[r2SCAN+rVV10] (001)-oriented polar orthorhombic Hf0.5Zr0.5O2 film (space group Pca2_1) between two short-circuited RuAl(110) electrodes, 8 cation planes thick, ordered alloy, CsCl-type RuAl strained to fit the film, abrupt single-domain model, polarization counted from cubic fluorite, with 1/2 N added for each outermost cation at its top interface, polarized toward the top interface, at the interface that the polarization points toward (remark: not checked against measurements): number of contacts from film N to electrode Ru, normalized by interface area = 7.6 per nm², d_min(N_film–Ru_electrode) = 2.08 Å, average length of interfacial contacts between N atoms of the film and Ru atoms of the electrode = 2.13 Å, number of contacts from film O to electrode Ru, normalized by interface area = 5.0 per nm², d_min(O_film–Ru_electrode) = 2.14 Å, average length of interfacial contacts between O atoms of the film and Ru atoms of the electrode = 2.22 Å
[r2SCAN+rVV10] a shorted capacitor of polar (Pca21) Hf0.5Zr0.5O2 (001) between O-ended RuO2(100) electrodes, 8 cation planes thick, ordered alloy, rutile RuO2 strained to fit the film, abrupt single-domain model, polarization counted from cubic fluorite, with 1/2 O removed and 1/2 N added for each outermost cation at its top interface, polarized toward the top interface, at the interface that the polarization points toward (remark: not checked against measurements; an electrode reconstructed; the film became distorted at an interface; the film reconstructed here): number of contacts from film N to electrode Ru, normalized by interface area = 3.8 per nm², d_min(N_film–Ru_electrode) = 1.86 Å, average length of interfacial contacts between N atoms of the film and Ru atoms of the electrode = 1.92 Å, number of contacts from film Hf to electrode O, normalized by interface area = 6.3 per nm², d_min(Hf_film–O_electrode) = 2.00 Å, average length of interfacial contacts between Hf atoms of the film and O atoms of the electrode = 2.11 Å